DFT results

When a free-standing (011) film of 5 cation layers cut from polar orthorhombic (Pmn21) HfO2 (indexed on a 3.4 × 5.1 × 3.8 Å cell, at +1.5% biaxial strain, bare) is calculated with r²SCAN+rVV10 (remark: not checked against measurements; it may have no barrier to the lower form; only metastable), the vacuum level at the polarization's positive face minus that at its negative face is 0.00 eV. We ran PBEsol on r²SCAN+rVV10 geometries on a free-standing wurtzite (P6_3mc) GaN(0001) slab with 6 cation layers (2×2 supercell, 2 OH⁻ adsorbed on the positive surface and as many H⁺ on the negative surface per 35 Å² cell) (remark: not checked against measurements; unsure, as the film's gap is nearly or fully closed in r2SCAN+rVV10; sensitive to the arrangement of H) and found that its vacuum level at the polarization's positive face minus that at its negative face is -2.67 eV.